First-principles data

compound; space group; method; result
Cu3CdFe4O12; Im-3; r²SCAN+U; "sunlight absorbed by an opaque piece 68 %; daylight through a 10 nm film 57 %; mean interband ε2 from 800 to 2500 nm 9.4"
CaY2As2 (calcium yttrium arsenide); P4/mbm, No. 127; r2SCAN meta-GGA; "sunlight absorbed by an opaque piece 61 %; daylight through a 10 nm film 38 %; width of hyperbolic range 0.00 eV; mean interband ε2 from 800 to 2500 nm 15"
BaSr2BiN (barium strontium bismuth nitride); P4/mmm, No. 123; r²SCAN+rVV10; "sunlight absorbed by an opaque piece 68 %; daylight through a 10 nm film 47 %; width of hyperbolic range 0.00 eV; mean interband ε2 from 800 to 2500 nm 1.8"
CuInTiSe3 (copper indium titanium selenide); Cmcm, No. 63; r2SCAN meta-GGA; "sunlight absorbed by an opaque piece 56 %; daylight through a 10 nm film 35 %; width of hyperbolic range 0.00 eV; mean interband ε2 from 800 to 2500 nm 16"
Ge5S4Se; C2/m, No. 12; r2SCAN meta-GGA; "sunlight absorbed by an opaque piece 39 %; daylight through a 10 nm film 8 %; width of hyperbolic range 0.00 eV; mean interband ε2 from 800 to 2500 nm 20"
hexagonal Bi2Ge2Te5; P-3m1, No. 164; r²SCAN+rVV10; "sunlight absorbed by an opaque piece 36 %; daylight through a 10 nm film 7 %; width of hyperbolic range 0.00 eV; mean interband ε2 from 800 to 2500 nm 24"
CsHgPo; Immm, No. 71; r²SCAN+rVV10; "sunlight absorbed by an opaque piece 71 %; daylight through a 10 nm film 56 %; width of hyperbolic range 0.00 eV; mean interband ε2 from 800 to 2500 nm 4.1"
TiRhP (titanium rhodium phosphide); Pnma, No. 62; r2SCAN meta-GGA; "sunlight absorbed by an opaque piece 44 %; daylight through a 10 nm film 18 %; width of hyperbolic range 0.00 eV; mean interband ε2 from 800 to 2500 nm 35"
La6BiAs3P2; C2/m; r²SCAN+rVV10; "sunlight absorbed by an opaque piece 65 %; daylight through a 10 nm film 47 %; width of hyperbolic range 0.00 eV; mean interband ε2 from 800 to 2500 nm 9.7"
AgAuSe; C2/m; r2SCAN meta-GGA; "sunlight absorbed by an opaque piece 68 %; daylight through a 10 nm film 43 %; width of hyperbolic range 0.00 eV; mean interband ε2 from 800 to 2500 nm 2.3"
NiRuSi2; P21; r2SCAN meta-GGA; "sunlight absorbed by an opaque piece 53 %; daylight through a 10 nm film 23 %; width of hyperbolic range 0.00 eV; mean interband ε2 from 800 to 2500 nm 19"
CoBiAs; P21/c; r2SCAN meta-GGA; "sunlight absorbed by an opaque piece 43 %; daylight through a 10 nm film 12 %; width of hyperbolic range 0.00 eV; mean interband ε2 from 800 to 2500 nm 26"
Sr2SnN2 (strontium tin nitride); Cmce, No. 64; r2SCAN meta-GGA; "sunlight absorbed by an opaque piece 70 %; daylight through a 10 nm film 70 %; width of hyperbolic range 1.03 eV; mean interband ε2 from 800 to 2500 nm 1.9"
Li2CdSn intermetallic; F-43m, No. 216; r2SCAN meta-GGA; "sunlight absorbed by an opaque piece 45 %; daylight through a 10 nm film 16 %; mean interband ε2 from 800 to 2500 nm 15"
BaV2P2 (barium vanadium phosphide); I4/mmm, No. 139; r2SCAN meta-GGA; "sunlight absorbed by an opaque piece 56 %; daylight through a 10 nm film 42 %; mean interband ε2 from 800 to 2500 nm 24"
Sr3Fe2RuO9 (strontium iron ruthenium oxide); P-3m1, No. 164; r²SCAN+U; "sunlight absorbed by an opaque piece 74 %; daylight through a 10 nm film 51 %; width of hyperbolic range 0.00 eV; mean interband ε2 from 800 to 2500 nm 6.6"